Calculated properties

Au_2/(2×1)-O/W(110) (θ_O = 0.5 ML, O at 3-fold hollow sites) by r2SCAN+rVV10 (remark: this method missed its lab check; reactions weren't searched for, so a lower one may exist) => energy of the surface-bond-breaking configuration relative to the lowest-energy intact configuration 0.13 eV
Mo_3/Si0.5Ge0.5(100)-p(2×2), bare, buckled dimers by r2SCAN+rVV10 (remark: this method missed its lab check; reactions weren't searched for, so a lower one may exist) => energy of the surface-bond-breaking configuration relative to the lowest-energy intact configuration -0.56 eV